Computed values

Compound; Space group; Case; Functional; Remark; Result; experiment
Al3As2Sb; P3m1, trigonal; neutral As antisite on the Sb site, 54-atom cell, μ_i = μ_i(pure element); r2SCAN; -; formation energy -0.90 eV; -
PbF4; I4/mmm; sheet, 3 layers; PBE+D3(BJ); doubtful; hole mass (harmonic mean over directions) 5.130 m_e; -
WMo3O12; Cm; -; rev-vdW-DF2; -; mean spacing of the layers 7.082 Å; -
GaS; -; neutral S-on-Ga antisite in a sheet, 36-atom cell; vdW-DF2; -; "net spin moment of the cell 1 μB; largest spin moment on one atom 0.483 μB"; -
rutile GeO2; P42/mnm; -; PBEsol; -; "lattice constant a 4.435 Å; lattice constant c 2.893 Å; density 6.106 g/cm³; mean distance to the nearest neighbour 1.890 Å; shortest distance between two atoms 1.890 Å"; a = 4.388, c = 2.859 Å (tetragonal, X-ray diffraction), density 6.279 g/cm³ (rutile structure, 298 K)
cobalt ditelluride; Pnnm, orthorhombic; (010)-oriented surface, 9.3 Å thick; PBEsol; -; surface energy 0.55 J/m²; -
ordered HfS1.5Se0.5; -; neutral S vacancy (site 1 of 3) in a sheet, 36-atom cell, μ_i = μ_i(pure element); r2SCAN; -; formation energy 4.16 eV; -
CeFeNiSi; Cmcm, orthorhombic; (001)-oriented surface, 8.0 Å thick; PET-OMat-S (machine-learned potential); -; surface energy 1.64 J/m²; -